First-principles data

Calculations on BaCu3S3 (Pm-3n) (element: Ba) with r2SCAN, harmonic yield a min. optical phonon freq. at Γ (DFT-r2SCAN, neg. if imag.) of 42 cm^-1, a highest q = 0 phonon frequency from the analytic part of the r2SCAN dynamical matrix of 385 cm^-1, a min. cell-doubling phonon freq. (r2SCAN, imaginary as negative) of 6 cm^-1, a frequency of the leading phonon instability in r²SCAN (negative, 0 if no mode is unstable) of 0 cm^-1, a highest phonon frequency calculated with r2SCAN of 385 cm^-1 and an average phonon frequency ⟨ω⟩ calculated with r2SCAN of 164 cm^-1.